Calculated properties

PBEsol+SOC gives ThGeSe (space group I4/mmm) a median phonon energy weighted by contribution to the resistivity at 77 K of 7.9 meV.

r2SCAN+SOC predicts that BaLaCuTe2Se (space group Cmcm) (remark: The undoped crystal's own electrons and holes change the coefficient by 10 μV/K or more up to 10¹⁸ per cm³ at 900 K, and the second set's often at heavier doping and lower temperature too. Those values hang on the gap, and on giving electrons and holes the same relaxation time. r2SCAN usually makes a gap too narrow. HSE06 gives these bands a gap of 1.22 eV) has an intrinsic carrier density at 600 K of 6e+15 cm⁻³ and an intrinsic carrier density at 900 K of 2.5e+17 cm⁻³.

DFT-r2SCAN predicts that Zn3InAlO6 (space group R3m) (temp. 300 K) has a frequency ω at which the normalized cumulative κL reaches 50% of 68 cm⁻¹ and a frequency ω at which the normalized cumulative κL reaches 90% of 170 cm⁻¹.

DFT-r2SCAN gives RbBe2B2O4(BO3) (space group Pmn21) a wavenumber of the most intense Raman band of 389 cm⁻¹, a percentage share of the strongest Raman line in the spectrum's area of 8, a scattering efficiency per unit path length and solid angle of the strongest Raman peak of 3.7 ×10⁻⁹ per cm per sr, a Raman efficiency summed over all modes of 45 ×10⁻⁹ per cm per sr and an average high-frequency dielectric constant ε∞ of 2.42.